DFT results

Task: estimate the r²SCAN result for Ag2HgGeO4 (Fmm2).
Answer: volume 15.2 Å³ per atom

Task: estimate the GGA-PBEsol result for FeB-type HfSi (Pnma).
Answer: shear modulus 102 GPa and Young's modulus 252 GPa

Q: What does r²SCAN give for Y4InN3 (P63/mmc)?
A: The surface energy of the lowest termination of the easiest face is 1.34 J/m² and the work function of the lowest termination of the easiest face is 4.39 eV.

Q: What does r²SCAN give for BaGa2GeS6 (P3)?
A: The energy of formation is -1.09 eV per atom.

Task: estimate the r²SCAN result for the (10-4) face of Ag₂Ga₅Mg₄ (P2/m).
Answer: surface energy 0.80 J/m²

Q: What does r²SCAN give for the (10-10) face of FeHf₆Pb₂ (P-62m) (remark: on (10−10), with the saddle 0.77 eV below the gas)?
A: The barrier to splitting gaseous H2O in r2SCAN is 0.00 eV.

When GaLiSe2 (Pna21) is measured, the band gap is 3.57 eV.
Task: estimate the G0W0 from r²SCAN result for orthorhombic GaLiSe₂.
Answer: calculated band gap by G0W0 3.78 eV

Q: What does HSE give for Ca₂O₄Sn (P4₁22)?
A: The energy of formation is -2.50 eV per atom.